DFT results

LaCsSe2 in R-3m / AM05+U / mean electron mass: 0.56 m_e
SrSbS4 in P-1, (001)-plane biaxial strain: +3% / GGA-PBEsol / mean electron mass: 0.44 m_e
Ti2P2O9 in P21/c / HSE (remark: doubtful) / mean electron mass: 5.28 m_e
alpha-B in R-3m, [11-20] axis strained uniaxially by -0.8% / HSE03 (remark: doubtful) / mean electron mass: 1.23 m_e; vs experimental value: unstrained B (β-rhombohedral, R-3m): electron mass 4.5 m_e
La2Hf2O7 in P21 / HSE / mean electron mass: 2.23 m_e
GeTiO4 in C2 / DFT-LDA / mean electron mass: 3.30 m_e
SrMg2Te3 in P-3m1 / optB88-vdW / mean electron mass: 0.26 m_e
Cs3Au2I in P4/mmm / DFT-LDA / mean electron mass: 0.29 m_e